First-principles data

Mn5Mo5Si6 (No. 38) by r²SCAN -> stiffness coefficient c44 114 GPa, stiffness coefficient c55 92.1 GPa, stiffness coefficient c66 85.8 GPa
CaO5Sn2 (No. 2) by r2SCAN shifted to the HSE06 gap -> refractive index (589 nm, 24° from c) 1.92, refractive index n at 15° from [010] (λ = 589 nm) 1.95, 589 nm refractive index along an indicatrix axis inclined at 16° to a 1.96
MgTiW(PO4)3 (Cc) by r2SCAN+U -> number of 2p electrons per oxygen atom in filled states 5.1, O 2p-band center vs. VBM (occupied states) -5.64 eV
CaO12P3TaTi (No. 161) by r2SCAN+U -> net magnetization 0.00 μ_B/atom
NiRuAl2 (P4/mmm) by r²SCAN -> C_abs/V of a small sphere in water (400–700 nm) 21 μm²/μm³, C_abs/V of a small sphere in water (700–1350 nm) 6.7 μm²/μm³
CdMg14O16Zn (No. 123) by r²SCAN -> mean Mg Bader volume 4.5 Å^3, mean Cd Bader volume 12.2 Å^3, mean Zn Bader volume 8.6 Å^3, mean O Bader volume 14.0 Å^3
CNb4Te5 (No. 12) by r²SCAN -> average Bader charge of Nb 1.29 e, average Bader charge of C -1.92 e, average Bader charge of Te -0.65 e
Na2AcScTe4 (P2/m) by HSE06 -> theoretical energy band gap 1.81 eV